## amorphous In-Ga-Zn-O (In:Ga:Zn = 2:1:1), In atom (with a share of the trapped electrons; neighbours O at 2.23, 2.23, 2.23 and 2.25 Å; nearest metal Zn at 2.68 Å; 2.15 Å from the defect) at an O vacancy holding one H (charge -1; as H on metal; the missing O was bonded to 2 In and 2 Zn; nearest metals Zn at 1.5 Å, In at 2.1 Å, In at 2.2 Å, Zn at 2.4 Å and In at 3.4 Å)
HSE06 ΔSCF on r²SCAN geometries results
remark: not checked against measurements; a learned potential made the glass; it may ionize in a larger cell; metals trap two of the electrons, and in HSE06 such forms are almost never as stable as charge +1; without the cell's charged background, about 0.2 eV higher per unit of positive charge
core-electron binding energy shift ΔCEBE of In 3d from the In mean in the defect-free film: -0.59 eV

## amorphous In-Zn oxide (In:Zn = 5:1), In atom (neighbours O at 2.03, 2.09, 2.11, 2.26 and 2.28 Å; nearest metal In at 2.99 Å; 2.39 Å from the defect) at interstitial H (charge +1; as a hydroxyl; nearest metals In at 2.4 Å, Zn at 2.5 Å, In at 2.6 Å, Zn at 2.9 Å and In at 3.2 Å)
r²SCAN ΔSCF results
remark: not checked against measurements; a learned potential made the glass; without the cell's charged background, about 0.2 eV higher per unit of positive charge
core-electron binding energy shift ΔCEBE of In 3d from the In mean in the defect-free film: 0.29 eV

## reduced-density amorphous InGaZnO4 (ρ = 5.53 g cm⁻³), In atom (neighbours O at 2.04, 2.07, 2.13 and 2.14 Å; nearest metal Ga at 3.05 Å; 2.18 Å from the defect) at an O vacancy (charge +2; the missing O was bonded to 1 In, 1 Ga and 1 Zn; nearest metals Ga at 1.8 Å, Zn at 1.8 Å, In at 2.2 Å, Zn at 2.8 Å and Zn at 3.3 Å)
HSE06 ΔSCF on r²SCAN geometries results
remark: not checked against measurements; a learned potential made the glass; without the cell's charged background, about 0.2 eV higher per unit of positive charge
core-electron binding energy shift ΔCEBE of In 3d from the In mean in the defect-free film: 0.78 eV

## Al2O3 on In0.5Ga0.5As(001) (cation-term.), In atom (bonded to 3 As at 2.57 to 2.58 Å; 3.1 Å from the defect's centre; 3.7 Å into the In0.5Ga0.5As from the interface) at an As vacancy (charge +1; 1.9 Å into the In0.5Ga0.5As from the interface) in a stack
HSE06 ΔSCF results
remark: atoms' shifts narrowly missed their lab check; one small model of the interface; the alloy is an ordered stand-in; not converged with the cell's size
change in the same atom's In 3d binding energy on introducing the defect: 0.58 eV

## amorphous In-Ga-O with In:Ga = 1:1, In atom (neighbours O at 2.04, 2.07, 2.10, 2.16 and 2.27 Å; nearest metal In at 3.09 Å; 3.1 Å from the defect) at interstitial H (charge +1; as a hydroxyl; nearest metals Ga at 2.4 Å, In at 2.7 Å, Ga at 2.8 Å, In at 2.9 Å and In at 3.1 Å)
r²SCAN ΔSCF results
remark: not checked against measurements; a learned potential made the glass; includes a lasting rearrangement of the glass; without the cell's charged background, about 0.2 eV higher per unit of positive charge
core-electron binding energy shift ΔCEBE of In 3d from the In mean in the defect-free film: 0.53 eV

## cubic diindium trioxide, point defect Be_In, charge -1, on the In site with 6 O at 2.13 to 2.23 Å, atom: In with 6 O at 2.09 to 2.23 Å, 4.1 Å from the defect
PBEsol ΔSCF on r²SCAN geometries results
remark: such values missed their lab check, which had only other elements
In 3d core-level shift relative to the same site in the perfect crystal: -0.66 eV
ΔEB(In 3d) relative to the perfect-crystal In site average: -0.70 eV

## CuAu-type In0.5Ga0.5As, point defect H_i, In and Ga in alternate (001) planes (the real alloy is mostly random), charge +1, atom: In with 4 As at 2.61 to 2.65 Å, 4.2 Å from the defect
PBEsol ΔSCF on r²SCAN geometries results
remark: such values missed their lab check, which had only other elements; one k-point can split like atoms by about 0.3 eV
In 3d core-level shift relative to the perfect crystal: 0.24 eV

## amorphous In-Ga-Zn-O (In:Ga:Zn = 3:1:1), In atom (with a share of the trapped electrons; neighbours O at 2.13, 2.13 and 2.49 Å; nearest metal In at 2.95 Å; 2.92 Å from the defect) at interstitial H (charge -1; as a hydroxyl; nearest metals In at 2.7 Å, In at 2.7 Å, In at 2.9 Å, In at 3.0 Å and Ga at 3.0 Å)
HSE06 ΔSCF on r²SCAN geometries results
remark: not checked against measurements; a learned potential made the glass; metals trap two of the electrons, and in HSE06 such forms are almost never as stable as charge +1; without the cell's charged background, about 0.2 eV higher per unit of positive charge
core-electron binding energy shift ΔCEBE of In 3d from the In mean in the defect-free film: -0.09 eV

## amorphous In-Zn oxide (In:Zn = 1:1), In atom (neighbours O at 2.07, 2.09, 2.10 and 2.23 Å; H at 1.95 Å; nearest metal In at 3.11 Å; 1.95 Å from the defect) at interstitial H (charge -1; as H on metal; nearest metals In at 2.0 Å, In at 2.0 Å, Zn at 2.8 Å, In at 2.9 Å and In at 3.8 Å)
r²SCAN ΔSCF results
remark: not checked against measurements; a learned potential made the glass; usually not the lowest form at this charge; without the cell's charged background, about 0.2 eV higher per unit of positive charge
core-electron binding energy shift ΔCEBE of In 3d from the In mean in the defect-free film: -0.06 eV

## amorphous In-Ga-O with In:Ga = 3:1, In atom (neighbours O at 2.12, 2.13, 2.22, 2.27 and 2.44 Å; H at 1.88 Å; nearest metal In at 3.14 Å; 1.88 Å from the defect) at an O vacancy holding one H (charge +1; as H on metal; the missing O was bonded to 4 In; nearest metals In at 2.0 Å, In at 2.4 Å, In at 2.5 Å, In at 2.6 Å and In at 3.2 Å)
LAK ΔSCF on r²SCAN geometries results
remark: not checked against measurements; a learned potential made the glass; without the cell's charged background, about 0.2 eV higher per unit of positive charge
core-electron binding energy shift ΔCEBE of In 3d from the In mean in the defect-free film: 0.18 eV

## amorphous In-Ga oxide (In:Ga = 1:2), In atom (with a share of the trapped electrons; neighbours O at 2.08, 2.13 and 2.26 Å; nearest metal Ga at 2.59 Å; 3.59 Å from the defect) at interstitial H (charge -1; as a hydroxyl; nearest metals In at 2.6 Å, In at 2.7 Å, Ga at 2.9 Å, Ga at 3.0 Å and Ga at 3.2 Å)
LAK ΔSCF on r²SCAN geometries results
remark: not checked against measurements; a learned potential made the glass; metals trap two of the electrons, and in HSE06 such forms are almost never as stable as charge +1; includes a lasting rearrangement of the glass; without the cell's charged background, about 0.2 eV higher per unit of positive charge
core-electron binding energy shift ΔCEBE of In 3d from the In mean in the defect-free film: -0.76 eV

## amorphous In-Ga-Zn-O (In:Ga:Zn = 2:2:1), In atom (with a share of the trapped electrons; neighbours O at 2.15, 2.17 and 2.36 Å; nearest metal Ga at 2.69 Å; 3.96 Å from the defect) at interstitial H (charge -1; as a hydroxyl; nearest metals Zn at 2.5 Å, Ga at 2.5 Å, In at 2.7 Å, Ga at 2.8 Å and Ga at 2.8 Å)
LAK ΔSCF on r²SCAN geometries results
remark: not checked against measurements; a learned potential made the glass; metals trap two of the electrons, and in HSE06 such forms are almost never as stable as charge +1; without the cell's charged background, about 0.2 eV higher per unit of positive charge
core-electron binding energy shift ΔCEBE of In 3d from the In mean in the defect-free film: 0.02 eV